Relaxed structures from a DFT study of interstitial C near the interface of Si4O5N2 on Si(001)

They can include metastable forms and reference structures, such as a clean host or a free molecule. Learned potentials proposed many of the starting structures, and made any amorphous part.

A periodic cell (CH6N22O54Si154), relaxed in r2SCAN:
237
Lattice="11.5491 0 0 0 11.5491 0 -0.5436 -0.5228 28.8671" pbc="T T T"
N 4.904 3.148 0.01
O 10.878 7.274 0.121
O 0.421 11.354 0.319
O 3.337 11.377 0.378
Si 9.131 3.78 0.511
Si 10.324 11.406 0.528
O 5.198 5.928 0.705
Si 4.606 7.453 0.684
Si 4.972 11.234 0.671
Si 2.253 3.593 0.771
Si 9.445 7.43 0.985
Si 2.304 7.541 1.05
Si 1.864 11.364 1.159
Si 9.601 1.779 1.823
Si 4.801 3.201 1.778
O 5.581 8.048 1.849
Si 9.572 9.553 1.973
Si 1.837 5.517 2.134
Si 5.491 5.314 2.24
Si 9.386 5.474 2.176
Si 1.913 1.819 2.296
Si 5.55 9.635 2.323
Si 5.698 1.236 2.358
Si 1.851 9.407 2.388
Si 7.743 1.652 3.402
Si 11.4 1.843 3.429
Si 11.395 5.543 3.437
Si 7.646 9.629 3.421
Si 7.472 5.594 3.484
Si 11.365 9.428 3.524
Si 3.653 5.63 3.642
Si 3.753 1.647 3.704
Si 3.703 9.558 3.778
Si 7.548 3.626 4.791
Si 11.357 7.479 4.836
Si 7.538 7.602 4.757
Si 11.395 11.421 4.801
Si 3.734 3.668 4.942
Si 11.394 3.688 4.877
Si 7.673 11.414 4.912
Si 3.694 7.553 4.982
Si 3.677 11.399 5.146
Si 5.673 3.651 6.248
Si 9.455 3.679 6.212
Si 1.718 7.532 6.244
Si 9.436 7.525 6.19
Si 5.67 7.551 6.232
Si 1.768 3.664 6.251
Si 1.68 11.403 6.297
Si 5.714 11.389 6.273
Si 9.551 11.387 6.268
Si 5.655 1.745 7.621
Si 1.738 1.765 7.632
Si 9.486 1.766 7.606
Si 1.761 5.608 7.601
Si 5.671 5.609 7.579
Si 9.447 5.612 7.578
Si 9.489 9.444 7.586
Si 1.703 9.46 7.592
Si 5.657 9.461 7.608
Si 3.698 1.737 8.934
Si 3.715 5.62 8.935
Si 3.665 9.479 8.894
Si 7.562 1.742 8.97
Si -0.159 1.765 8.991
Si 7.555 5.616 8.975
Si 11.378 5.615 8.958
Si -0.169 9.465 8.979
Si 7.57 9.473 8.961
Si 3.671 -0.181 10.298
Si -0.158 3.682 10.32
Si 3.699 3.662 10.272
Si 7.539 3.667 10.295
Si -0.15 7.56 10.316
Si 3.675 7.583 10.274
Si 7.553 7.563 10.313
Si -0.159 -0.167 10.351
Si 7.543 -0.169 10.351
Si 9.451 3.634 11.634
Si 5.61 3.673 11.639
Si 5.596 7.65 11.626
Si 1.782 -0.178 11.709
Si 5.574 -0.169 11.675
Si 9.469 -0.158 11.711
Si 1.789 3.647 11.651
Si 1.77 7.545 11.683
Si 9.481 7.591 11.656
Si 9.489 5.6 12.859
Si 5.543 5.684 12.854
Si 5.568 1.749 13.026
Si 1.771 5.572 12.977
Si 1.759 1.749 13.074
Si 9.451 1.758 13.073
Si 1.812 9.456 13.095
Si 5.623 9.517 13.12
Si 9.46 9.486 13.089
Si 7.519 5.768 14.044
Si -0.203 5.431 14.254
Si 3.704 5.66 14.319
Si -0.175 1.708 14.448
Si 7.484 1.718 14.386
Si 3.683 1.808 14.448
Si -0.145 9.42 14.413
Si 3.719 9.454 14.532
Si 7.564 9.621 14.518
Si 7.322 3.852 15.28
Si -0.126 7.359 15.526
Si 7.522 7.546 15.585
Si -0.186 -0.232 15.819
Si 3.736 -0.108 15.818
Si -0.258 3.611 15.836
Si 3.616 3.799 15.76
Si 3.728 7.469 15.868
Si 7.63 -0.02 16.055
Si 9.069 3.855 16.727
Si 5.626 4.445 16.801
Si 9.479 7.078 16.759
Si 5.765 6.797 16.933
Si 1.681 6.878 16.922
Si 1.747 0.18 17.023
H 1.742 1.679 17.038
Si 1.699 4.375 17.061
Si 5.589 -0.049 17.293
N 9.266 5.424 17.391
Si 9.678 -0.031 17.486
O 8.313 2.752 17.759
O 1.365 7.854 18.215
O 5.369 10.11 18.205
O 6.057 3.961 18.349
N 5.659 1.353 18.391
N 9.754 7.623 18.402
O 1.964 3.717 18.549
O 6.239 6.989 18.496
O 9.472 10.229 18.453
O 10.225 1.119 18.559
Si 6.914 2.601 18.587
Si 9.666 5.995 18.929
Si 1.833 -0.051 19.352
O 11.1 5.423 19.43
Si 9.369 8.926 19.403
Si 4.422 9.943 19.539
N 3.555 -0.098 19.583
O 3.407 8.671 19.561
Si 4.541 1.327 19.739
Si 1.797 8.376 19.675
Si 7.099 7.066 19.867
N 1.034 1.488 19.959
Si 1.907 3.041 20.024
N 7.779 8.662 19.994
N 1.174 9.991 20.043
Si 10.858 1.321 20.06
O 7.428 2.318 20.087
N 8.433 5.912 20.094
N 3.481 2.527 20.535
O 1.331 7.098 20.656
O 10.353 9.009 20.741
O 7.573 -0.299 20.774
Si 0.408 5.705 20.786
O 5.404 9.72 20.805
O 10.596 -0.015 20.923
O 10.156 2.494 20.945
H 6.106 6.847 20.919
O 1.293 4.299 20.966
Si 7.011 9.756 21.044
Si 7.059 1.186 21.206
Si -0.124 10.173 21.162
N 5.377 1.152 21.281
Si 8.956 5.653 21.701
H 2.896 0.51 22.027
Si 3.889 1.586 22.006
N 10.685 5.918 21.966
O 8.6 4.163 22.224
Si 9.24 2.682 22.297
O 7.986 1.65 22.451
O 8.04 6.707 22.534
O 7.322 9.303 22.582
O 0.507 10.303 22.657
O 5.598 7.513 23.343
Si 7.197 7.854 23.296
O 4.014 1.974 23.579
O 10.128 2.494 23.631
Si 10.884 6.266 23.635
H 1.146 4.813 23.655
O 10.718 7.847 23.994
Si 0.977 10.859 24.124
H 7.075 4.441 24.237
N 0.774 5.574 24.208
O 2.508 -0.144 24.263
O 9.615 5.611 24.418
O 3.178 8.129 24.356
O 0.039 0.548 24.559
Si 4.669 7.567 24.669
Si 3.572 0.956 24.801
N 7.795 7.792 24.903
Si 10.502 1.667 24.972
N 7.095 4.999 25.079
N 0.841 9.499 25.148
O 4.585 6.067 25.319
Si 8.352 6.134 25.279
Si 10.854 8.785 25.319
O 4.854 0.202 25.428
O 9.747 9.946 25.442
O 9.215 0.942 25.647
Si 2.146 8.502 25.574
N 5.338 8.641 25.832
O 2.932 1.941 25.907
Si 1.214 5.576 25.863
O -0.435 2.699 26.05
O 2.393 4.495 26.045
Si 7.022 8.852 26.038
Si 5.725 5.168 26.07
N 7.244 10.577 26.062
O 1.722 7.07 26.205
Si 8.878 11.038 26.279
Si 3.334 3.344 26.619
N 5.054 3.674 26.577
Si 5.862 -0.118 26.678
O 10.822 7.894 26.661
O 2.914 9.318 26.731
N 8.812 6.163 26.911
N -0.081 5.223 26.959
Si 4.424 9.045 27.219
O 6.311 1.293 27.346
Si -0.509 3.594 27.402
O 6.261 5.973 27.387
Si 10.403 6.502 27.385
O 7.394 8.363 27.549
Si 5.812 2.75 27.851
Si 7.575 6.775 27.933
N 5.074 10.487 27.915
O 9.223 11.003 27.867
O 9.565 3.495 28.084
O 4.392 7.789 28.227
C 3.165 2.992 28.424
O 0.503 2.993 28.488
H 1.217 7.219 28.562
O 7.05 3.328 28.726

A periodic cell (CH6N22O54Si154), relaxed in r2SCAN:
237
Lattice="11.5491 0 0 0 11.5491 0 -0.5436 -0.5228 28.8671" pbc="T T T"
O 10.951 7.289 0.143
O 3.323 11.336 0.311
O 0.4 11.385 0.296
Si 9.318 3.816 0.5
O 5.487 6.001 0.543
Si 10.308 11.412 0.507
Si 4.838 7.481 0.593
Si 4.966 11.251 0.607
Si 5.233 3.211 0.765
Si 2.349 3.829 0.813
Si 2.595 7.245 0.99
Si 9.496 7.463 0.972
Si 1.859 11.355 1.107
Si 9.563 1.786 1.794
C 2.501 5.457 1.814
O 5.754 8.082 1.785
Si 5.702 5.135 1.953
Si 9.554 9.573 1.963
Si 5.48 1.431 2.139
Si 1.859 1.905 2.206
Si 9.367 5.509 2.159
Si 1.816 9.248 2.203
Si 5.557 9.655 2.266
Si 1.463 6.362 3.041
Si 7.584 1.706 3.253
Si 3.813 5.426 3.287
Si 11.366 1.846 3.386
Si 7.454 5.574 3.437
Si 7.619 9.651 3.398
Si 11.364 9.376 3.468
Si 3.675 1.651 3.625
Si 3.64 9.458 3.632
Si 11.027 5.535 3.757
Si 7.492 3.615 4.743
Si 3.554 7.372 4.72
Si 7.445 7.606 4.705
Si 11.374 11.402 4.731
Si 7.579 -0.075 4.82
Si 3.67 3.646 4.84
Si 11.301 3.586 4.958
Si 11.174 7.55 4.961
Si 3.615 11.334 4.985
Si 5.524 7.509 6.104
Si 9.351 3.644 6.239
Si 1.735 3.667 6.221
Si 5.601 3.663 6.18
Si 1.668 7.49 6.173
Si 1.66 11.392 6.224
Si 5.623 11.379 6.183
Si 9.48 11.421 6.176
Si 9.26 7.586 6.25
Si 5.58 1.736 7.549
Si 5.607 5.615 7.522
Si 1.675 9.441 7.523
Si 5.565 9.434 7.512
Si 1.713 1.748 7.583
Si 9.416 1.738 7.607
Si 1.708 5.604 7.58
Si 9.371 5.618 7.564
Si 9.368 9.516 7.575
Si 3.655 1.731 8.908
Si 7.477 1.718 8.939
Si 11.355 1.755 8.95
Si 3.669 5.616 8.905
Si 11.32 5.611 8.93
Si 3.615 9.476 8.858
Si 7.455 9.49 8.931
Si 11.325 9.468 8.905
Si 7.479 5.611 8.95
Si 3.661 3.659 10.249
Si 3.636 7.581 10.247
Si -0.193 -0.178 10.312
Si 3.634 -0.187 10.276
Si 7.458 -0.173 10.344
Si 7.483 3.654 10.264
Si 11.352 3.673 10.29
Si 7.497 7.568 10.281
Si 11.352 7.571 10.274
Si 1.751 3.646 11.63
Si 9.407 3.624 11.604
Si 5.569 3.668 11.627
Si 5.554 7.649 11.613
Si 9.436 7.594 11.625
Si 1.744 -0.182 11.688
Si 5.518 -0.169 11.686
Si 9.424 -0.168 11.672
Si 1.727 7.551 11.655
Si 9.46 5.596 12.832
Si 5.518 5.681 12.845
Si 5.537 1.753 13.029
Si 1.742 5.575 12.959
Si 1.732 1.747 13.058
Si 9.421 1.746 13.05
Si 1.788 9.455 13.085
Si 5.592 9.511 13.121
Si 9.43 9.486 13.072
Si 7.499 5.764 14.038
Si -0.23 5.43 14.24
Si 3.681 5.662 14.311
Si -0.199 1.702 14.435
Si 7.465 1.717 14.384
Si 3.654 1.81 14.447
Si -0.17 9.42 14.403
Si 3.696 9.452 14.54
Si 7.542 9.62 14.518
Si 7.32 3.852 15.289
Si -0.132 7.357 15.519
Si 7.522 7.54 15.586
Si -0.188 -0.232 15.82
Si 3.734 -0.102 15.826
Si -0.27 3.608 15.83
Si 3.604 3.803 15.757
Si 3.728 7.463 15.876
Si 7.625 -0.017 16.065
Si 9.066 3.856 16.744
Si 5.621 4.439 16.81
Si 9.484 7.08 16.769
Si 1.678 6.873 16.925
Si 1.749 0.178 17.033
H 1.725 1.676 17.043
Si 5.778 6.793 16.952
Si 1.695 4.366 17.069
Si 5.589 -0.038 17.316
N 9.288 5.425 17.408
Si 9.691 -0.025 17.502
O 8.312 2.757 17.781
O 1.376 7.85 18.221
O 5.373 10.11 18.209
N 5.671 1.341 18.445
O 6.05 3.952 18.357
N 9.781 7.63 18.408
O 6.291 6.978 18.507
O 9.499 10.235 18.472
O 10.242 1.125 18.576
Si 6.917 2.601 18.62
O 1.979 3.701 18.553
Si 9.709 6.002 18.94
Si 1.86 -0.054 19.368
O 11.143 5.435 19.449
Si 9.406 8.93 19.422
N 3.577 -0.103 19.626
O 3.432 8.664 19.559
Si 4.442 9.939 19.554
Si 1.823 8.373 19.677
Si 4.561 1.32 19.806
Si 7.149 7.064 19.883
N 1.061 1.481 19.971
Si 1.935 3.035 20.036
N 7.815 8.668 20.01
N 1.202 9.985 20.047
Si 10.884 1.316 20.077
O 7.432 2.333 20.124
N 8.495 5.92 20.119
N 3.501 2.529 20.575
O 1.376 7.097 20.666
O 7.58 -0.286 20.806
Si 0.458 5.702 20.804
O 10.395 9.008 20.762
O 5.432 9.712 20.812
O 10.623 -0.023 20.936
H 6.156 6.838 20.933
O 10.195 2.487 20.973
O 1.338 4.296 20.975
Si 7.038 9.758 21.061
Si -0.078 10.176 21.183
Si 7.08 1.2 21.253
N 5.395 1.175 21.36
Si 9.031 5.65 21.725
N 10.765 5.888 22.014
H 2.931 0.533 22.101
Si 3.903 1.63 22.083
O 8.647 4.164 22.237
Si 9.288 2.686 22.33
O 8.033 1.655 22.483
O 8.117 6.707 22.544
O 7.348 9.293 22.595
O 0.591 10.343 22.663
O 5.663 7.454 23.339
Si 7.253 7.836 23.298
O 3.96 2.081 23.651
O 10.176 2.529 23.67
H 1.351 4.816 23.663
Si 10.988 6.183 23.701
O 10.832 7.765 24.079
Si 1.049 10.897 24.144
H 7.132 4.383 24.299
N 0.896 5.483 24.272
O 3.248 8.119 24.328
O 2.551 -0.053 24.371
O 9.675 5.554 24.437
O 0.084 0.568 24.555
Si 4.733 7.543 24.66
Si 3.606 1.065 24.916
N 7.864 7.771 24.895
Si 10.584 1.701 25.001
N 7.14 4.968 25.122
N 0.915 9.511 25.133
O 4.622 6.051 25.334
Si 8.41 6.108 25.288
Si 10.939 8.789 25.341
O 4.947 0.301 25.405
O 9.825 9.954 25.414
Si 2.226 8.518 25.546
O 9.308 0.97 25.686
N 5.414 8.661 25.78
Si 1.363 5.568 25.929
Si 7.098 8.864 26.001
N 7.315 10.587 25.986
O 3.056 1.968 26.144
O -0.288 2.707 26.077
Si 5.761 5.163 26.112
O 1.828 7.092 26.207
Si 8.942 11.044 26.249
O 2.479 4.487 26.394
Si 5.977 -0.054 26.625
O 10.908 7.976 26.735
O 2.996 9.371 26.672
N 5.122 3.698 26.757
N -0.024 5.298 26.914
N 8.895 6.196 26.912
Si 3.427 3.317 27.006
Si 4.51 9.128 27.148
O 6.573 1.329 27.232
O 6.333 6.082 27.331
Si -0.354 3.677 27.376
Si 10.477 6.556 27.394
O 7.481 8.418 27.525
O 9.221 10.977 27.846
Si 6.102 2.755 27.873
Si 7.652 6.829 27.909
N 5.137 10.573 27.861
O 9.798 3.501 28.132
O 4.492 7.899 28.183
O 0.694 3.255 28.511
O 7.394 3.491 28.507
H 1.362 6.608 28.569
N 3.225 3.035 28.721

A periodic cell (CH6N22O54Si154, charge +1, net moment 1 μB), relaxed in r2SCAN:
237
Lattice="11.5491 0 0 0 11.5491 0 -0.5436 -0.5228 28.8671" pbc="T T T"
Si 2.119 4.209 0.101
O 10.948 7.29 0.104
O 0.377 11.422 0.308
O 3.27 11.397 0.319
Si 9.358 3.791 0.535
Si 10.277 11.411 0.522
O 5.105 6.052 0.566
Si 4.588 7.585 0.579
Si 4.923 11.282 0.594
Si 5.083 3.324 0.708
Si 2.263 7.69 0.704
C 1.934 5.889 0.873
Si 9.506 7.439 0.957
Si 1.821 11.421 1.119
O 1.758 3.492 1.685
Si 9.507 1.765 1.829
O 5.483 8.077 1.845
Si 5.398 5.23 1.99
Si 9.546 9.554 1.955
Si 5.41 1.515 2.075
Si 9.344 5.497 2.173
Si 1.788 9.393 2.324
Si 5.497 9.677 2.271
Si 1.734 1.862 2.414
Si 1.664 5.164 2.497
Si 7.51 1.727 3.247
Si 7.344 5.578 3.376
Si 7.588 9.634 3.367
Si 11.234 1.797 3.508
Si 11.324 9.412 3.506
Si 3.693 5.527 3.622
Si 11.198 5.492 3.616
Si 3.681 1.724 3.662
Si 3.644 9.546 3.71
Si 7.455 3.64 4.735
Si 7.459 7.588 4.681
Si 7.533 -0.081 4.796
Si 11.318 11.374 4.827
Si 3.659 7.525 4.906
Si 11.312 7.496 4.87
Si 3.695 3.644 5.006
Si 11.278 3.618 4.99
Si 3.597 11.414 5.047
Si 9.318 3.661 6.244
Si 1.701 7.515 6.221
Si 5.619 7.539 6.191
Si 9.345 7.521 6.158
Si 5.621 11.399 6.217
Si 9.412 11.413 6.205
Si 5.646 3.647 6.269
Si 1.708 3.659 6.285
Si 1.636 11.416 6.271
Si 9.39 9.461 7.533
Si 5.606 1.726 7.615
Si 9.4 1.745 7.613
Si 1.695 1.752 7.643
Si 1.714 5.612 7.611
Si 5.623 5.618 7.575
Si 9.374 5.62 7.57
Si 1.68 9.461 7.558
Si 5.589 9.464 7.56
Si 3.658 1.733 8.938
Si 3.674 5.621 8.937
Si 11.318 5.621 8.946
Si 3.624 9.48 8.884
Si 7.497 9.474 8.936
Si 11.319 9.474 8.913
Si 7.497 1.72 8.986
Si 11.329 1.759 8.978
Si 7.5 5.624 8.982
Si 3.64 -0.186 10.299
Si 11.348 -0.178 10.329
Si 3.666 3.661 10.272
Si 7.496 3.664 10.29
Si 11.348 3.682 10.306
Si 3.638 7.587 10.271
Si 7.503 7.574 10.308
Si 11.35 7.58 10.286
Si 7.493 -0.187 10.358
Si 1.751 3.649 11.641
Si 9.414 3.634 11.628
Si 5.577 3.673 11.643
Si 9.443 7.603 11.645
Si 5.558 7.655 11.63
Si 1.744 -0.182 11.697
Si 5.537 -0.175 11.688
Si 9.436 -0.168 11.702
Si 1.725 7.556 11.667
Si 9.463 5.606 12.847
Si 5.519 5.686 12.855
Si 5.549 1.749 13.03
Si 1.743 5.579 12.965
Si 1.735 1.748 13.065
Si 9.43 1.753 13.065
Si 1.788 9.459 13.095
Si 5.598 9.515 13.133
Si 9.437 9.487 13.094
Si 7.499 5.773 14.045
Si -0.226 5.435 14.246
Si 3.681 5.665 14.314
Si -0.193 1.706 14.444
Si 7.47 1.718 14.389
Si 3.663 1.808 14.445
Si -0.164 9.425 14.418
Si 3.698 9.455 14.542
Si 7.546 9.624 14.527
Si 7.318 3.855 15.285
Si -0.13 7.361 15.523
Si 7.517 7.546 15.592
Si -0.184 -0.225 15.828
Si 3.739 -0.101 15.825
Si -0.265 3.613 15.83
Si 3.609 3.803 15.755
Si 3.727 7.466 15.874
Si 7.634 -0.014 16.065
Si 9.07 3.859 16.732
Si 5.624 4.441 16.81
Si 9.481 7.083 16.763
Si 1.68 6.875 16.922
Si 1.754 0.186 17.03
H 1.736 1.684 17.035
Si 5.771 6.795 16.95
Si 1.698 4.371 17.061
Si 5.598 -0.042 17.306
N 9.28 5.427 17.394
Si 9.693 -0.018 17.507
O 8.32 2.756 17.764
O 1.377 7.857 18.212
O 5.383 10.11 18.203
N 5.681 1.346 18.419
O 6.061 3.954 18.354
N 9.775 7.628 18.402
O 1.976 3.705 18.543
O 6.27 6.984 18.507
O 9.497 10.236 18.467
O 10.238 1.132 18.582
Si 6.929 2.602 18.607
Si 9.7 5.999 18.928
Si 1.862 -0.049 19.36
O 11.138 5.428 19.424
Si 9.401 8.929 19.413
Si 4.447 9.941 19.545
N 3.582 -0.099 19.605
O 3.435 8.667 19.553
Si 1.825 8.376 19.669
Si 4.569 1.324 19.772
Si 7.138 7.064 19.876
N 1.063 1.484 19.968
Si 1.936 3.037 20.023
N 7.811 8.665 20.004
N 1.203 9.989 20.038
Si 10.886 1.321 20.081
O 7.452 2.329 20.108
N 8.478 5.912 20.103
N 3.509 2.533 20.544
O 1.371 7.097 20.651
O 10.392 9.006 20.75
O 7.592 -0.287 20.794
Si 0.454 5.702 20.778
O 5.433 9.718 20.808
O 10.622 -0.022 20.931
H 6.153 6.839 20.934
O 10.208 2.489 20.993
O 1.335 4.298 20.962
Si 7.04 9.761 21.051
Si 7.092 1.2 21.236
Si -0.083 10.174 21.165
N 5.406 1.174 21.323
Si 9.017 5.646 21.704
Si 3.914 1.625 22.037
N 10.748 5.895 21.975
H 2.933 0.538 22.065
O 8.645 4.166 22.243
Si 9.289 2.688 22.341
O 8.035 1.654 22.477
O 8.12 6.708 22.54
O 7.355 9.302 22.588
O 0.579 10.333 22.648
O 5.674 7.462 23.335
Si 7.263 7.846 23.288
O 3.996 2.058 23.607
H 1.29 4.809 23.595
Si 10.972 6.221 23.645
O 10.167 2.541 23.698
O 10.819 7.807 24.008
Si 1.046 10.89 24.116
N 0.88 5.511 24.197
O 2.562 -0.087 24.317
H 7.093 4.451 24.25
O 3.26 8.146 24.303
O 9.691 5.588 24.431
O 0.093 0.569 24.545
Si 4.739 7.566 24.647
Si 3.629 1.022 24.84
N 7.873 7.787 24.892
Si 10.591 1.693 25.009
N 7.139 5 25.098
N 0.906 9.513 25.119
O 4.628 6.083 25.345
Si 8.416 6.123 25.27
Si 10.924 8.793 25.299
O 4.957 0.269 25.374
O 9.82 9.963 25.421
Si 2.223 8.523 25.511
O 9.313 0.973 25.703
Si 1.349 5.573 25.842
N 5.416 8.677 25.775
O 3.065 1.946 26.043
Si 7.099 8.87 26.002
N 7.31 10.594 26.014
O -0.267 2.662 26.122
Si 5.773 5.188 26.1
O 1.832 7.081 26.142
O 2.477 4.472 26.247
Si 8.938 11.048 26.259
Si 5.954 -0.055 26.627
N 5.145 3.698 26.694
O 10.881 7.934 26.663
O 2.981 9.352 26.667
Si 3.459 3.313 26.83
N -0.001 5.28 26.885
N 8.881 6.154 26.907
Si 4.499 9.132 27.136
O 6.489 1.327 27.281
Si -0.189 3.64 27.417
O 6.319 6.022 27.394
Si 10.471 6.525 27.355
O 7.477 8.393 27.519
Si 6.098 2.794 27.878
Si 7.645 6.806 27.908
N 5.094 10.584 27.858
O 9.208 10.983 27.861
O 4.53 7.92 28.187
H 1.265 7.749 28.301
O 7.498 3.423 28.425
O 10.082 3.432 28.391
N 3.109 3.067 28.527

A periodic cell (CH6N22O54Si154, charge +1, net moment 1 μB), relaxed in r2SCAN:
237
Lattice="11.5491 0 0 0 11.5491 0 -0.5436 -0.5228 28.8671" pbc="T T T"
Si 2.329 3.397 0.122
O 10.954 7.261 0.16
O 0.393 11.48 0.345
O 3.285 11.464 0.366
Si 10.29 11.464 0.511
Si 9.403 3.823 0.57
O 5.086 6.016 0.594
Si 4.934 11.279 0.636
Si 4.514 7.531 0.677
Si 5.276 3.299 0.764
Si 9.512 7.439 1
Si 2.218 7.505 1.099
Si 1.832 11.522 1.168
C 1.771 3.741 1.701
O 5.515 8.072 1.846
Si 9.536 1.794 1.858
Si 5.419 5.232 2.038
Si 9.557 9.585 1.952
Si 5.465 1.494 2.135
Si 9.38 5.518 2.235
Si 1.71 5.469 2.344
Si 5.504 9.665 2.295
Si 1.731 2.043 2.445
Si 1.797 9.481 2.381
Si 7.551 1.737 3.291
Si 7.368 5.606 3.407
Si 7.603 9.656 3.38
Si 11.245 1.827 3.547
Si 11.32 9.476 3.536
Si 3.68 5.595 3.623
Si 11.292 5.607 3.602
Si 3.701 1.749 3.685
Si 3.665 9.582 3.756
Si 7.479 7.617 4.709
Si 7.56 -0.069 4.829
Si 7.473 3.667 4.758
Si 3.686 7.562 4.939
Si 11.303 7.56 4.901
Si 11.317 11.421 4.866
Si 3.69 3.7 4.987
Si 11.312 3.702 4.957
Si 3.63 -0.09 5.078
Si 9.425 -0.11 6.247
Si 9.357 3.71 6.236
Si 1.711 7.555 6.232
Si 5.64 7.578 6.218
Si 9.353 7.569 6.194
Si 5.648 11.428 6.249
Si 1.653 -0.105 6.287
Si 1.718 3.691 6.283
Si 5.643 3.678 6.265
Si 1.705 1.788 7.649
Si 5.612 1.769 7.625
Si 9.416 1.793 7.617
Si 1.719 5.642 7.61
Si 5.626 5.645 7.58
Si 9.384 5.651 7.582
Si 1.694 9.492 7.575
Si 5.604 9.498 7.589
Si 9.395 9.492 7.572
Si 3.664 1.758 8.947
Si 3.677 5.643 8.937
Si 3.634 9.505 8.9
Si 11.333 9.499 8.93
Si 7.51 1.759 8.989
Si 11.341 1.785 8.985
Si 7.505 5.645 8.985
Si 11.329 5.644 8.951
Si 7.505 9.503 8.965
Si -0.193 -0.153 10.336
Si 3.646 -0.159 10.309
Si -0.194 3.706 10.312
Si 3.668 3.688 10.278
Si 7.497 3.693 10.302
Si -0.193 7.597 10.29
Si 3.641 7.604 10.272
Si 7.503 7.59 10.314
Si 7.497 -0.15 10.366
Si 1.755 3.665 11.649
Si 9.419 3.653 11.632
Si 9.446 7.613 11.641
Si 5.557 7.667 11.632
Si 1.748 -0.165 11.703
Si 5.542 -0.153 11.695
Si 9.441 -0.149 11.704
Si 5.576 3.694 11.651
Si 1.731 7.565 11.666
Si 9.465 5.623 12.853
Si 5.515 5.705 12.864
Si 5.545 1.771 13.037
Si 1.742 5.595 12.971
Si 1.735 1.762 13.068
Si 9.43 1.769 13.065
Si 1.793 9.464 13.085
Si 5.597 9.526 13.129
Si 9.435 9.496 13.083
Si 7.499 5.789 14.05
Si -0.225 5.442 14.253
Si 3.677 5.681 14.323
Si -0.194 1.712 14.444
Si 7.47 1.732 14.388
Si -0.163 9.417 14.397
Si 3.658 1.817 14.452
Si 3.696 9.458 14.538
Si 7.545 9.623 14.519
Si 7.317 3.869 15.283
Si -0.134 7.367 15.529
Si 7.518 7.555 15.605
Si -0.19 -0.243 15.797
Si 3.721 -0.105 15.818
Si -0.269 3.618 15.831
Si 3.599 3.814 15.753
Si 3.723 7.479 15.889
Si 7.62 -0.019 16.043
Si 9.066 3.866 16.735
Si 5.615 4.451 16.8
Si 9.481 7.086 16.78
Si 1.671 6.893 16.938
Si 1.733 0.166 17.025
H 1.713 1.665 17.037
Si 5.771 6.801 16.964
Si 1.691 4.385 17.061
Si 5.584 -0.058 17.288
N 9.286 5.429 17.41
Si 9.678 -0.055 17.458
O 8.308 2.751 17.746
O 1.354 7.865 18.232
O 5.382 10.101 18.201
O 6.047 3.953 18.339
N 5.653 1.346 18.375
N 9.781 7.629 18.416
O 10.257 1.111 18.487
O 1.97 3.713 18.537
O 6.278 6.955 18.522
O 9.466 10.227 18.45
Si 6.906 2.593 18.572
Si 9.712 6 18.947
Si 1.845 -0.062 19.358
O 11.15 5.437 19.443
Si 9.387 8.932 19.42
O 3.419 8.664 19.55
Si 4.439 9.931 19.541
N 3.565 -0.113 19.576
Si 4.546 1.313 19.732
Si 1.811 8.379 19.691
N 1.05 1.486 19.935
Si 7.145 7.042 19.895
Si 10.87 1.327 19.992
Si 1.93 3.033 20.011
N 7.802 8.646 20.01
O 7.415 2.301 20.068
N 8.501 5.91 20.129
N 1.194 9.993 20.079
N 3.5 2.518 20.522
O 1.378 7.095 20.672
O 7.578 -0.321 20.777
O 10.126 2.521 20.805
Si 0.467 5.695 20.799
O 10.368 9.036 20.762
O 5.419 9.694 20.807
O 10.597 0.008 20.878
O 1.346 4.289 20.964
H 6.163 6.81 20.954
Si 7.026 9.732 21.06
Si 7.054 1.165 21.188
Si -0.115 10.211 21.182
N 5.377 1.123 21.271
Si 9.044 5.643 21.733
H 2.888 0.53 22.038
Si 3.902 1.587 22.003
N 10.781 5.876 22.016
Si 9.258 2.653 22.192
O 8.665 4.153 22.238
O 7.986 1.657 22.411
O 8.14 6.695 22.573
O 7.353 9.277 22.597
O 0.486 10.415 22.688
Si 7.273 7.829 23.322
O 10.229 2.323 23.427
O 5.682 7.459 23.374
O 4.054 1.99 23.571
H 1.4 4.847 23.669
Si 11.016 6.181 23.695
O 10.832 7.765 24.052
Si 1.016 10.906 24.166
O 2.549 -0.094 24.302
H 7.171 4.394 24.293
N 0.923 5.491 24.287
O 3.265 8.096 24.344
O 9.727 5.546 24.461
O 0.111 0.584 24.716
Si 4.746 7.52 24.69
Si 3.648 0.987 24.817
Si 10.453 1.646 24.866
N 7.879 7.758 24.929
N 7.193 4.977 25.118
N 0.907 9.491 25.122
O 4.669 6.02 25.345
Si 8.459 6.101 25.3
Si 10.941 8.752 25.341
O 4.942 0.216 25.41
O 9.182 0.88 25.514
Si 2.23 8.518 25.544
O 9.818 9.9 25.464
O 10.748 2.891 25.845
Si 1.424 5.563 25.936
N 5.405 8.595 25.863
O 3.093 1.979 25.959
Si 5.829 5.159 26.114
Si 7.089 8.812 26.057
N 7.29 10.527 26.052
O 1.864 7.089 26.234
Si 8.913 11.009 26.238
O 2.598 4.504 26.319
O 2.983 9.412 26.65
Si 5.946 -0.108 26.66
N 5.24 3.655 26.693
O 10.935 7.893 26.711
Si 3.56 3.285 26.796
N 8.93 6.129 26.938
N 0.078 5.233 26.988
Si -0.396 3.595 27.217
Si 4.46 9.091 27.195
O 6.511 1.272 27.298
O 6.345 6.01 27.411
Si 10.519 6.492 27.419
O 7.503 8.356 27.568
O 0.878 2.682 27.699
O 9.251 -0.476 27.833
Si 6.202 2.763 27.882
Si 7.682 6.768 27.944
N 5.1 10.534 27.906
O 4.312 7.883 28.243
O 7.607 3.408 28.373
O 10.123 3.501 28.439
N 3.358 2.875 28.489
H 1.199 7.186 28.587
